First-principles data

Task: estimate the rev-vdW-DF2 result for CHCC on the Al/Co-terminated (110) surface of CoAl.
Answer: shortest C–Co bond length between adsorbate and surface 1.85 Å, shortest C–Al bond length between adsorbate and surface 2.06 Å, longest carbon-carbon bond length in the adsorbate 1.38 Å and C–H bond length in the adsorbate 1.10 Å

Q: What does rev-vdW-DF2 give for CH$_3$CN on the (0001) surface of cobalt?
A: The shortest C–Co bond length between adsorbate and surface is 2.06 Å, the shortest N–Co bond length between adsorbate and surface is 1.88 Å, the C–H bond length in the adsorbate is 1.10 Å, the r(C–C) within the adsorbate is 1.51 Å and the C–N bond length in the adsorbate is 1.32 Å.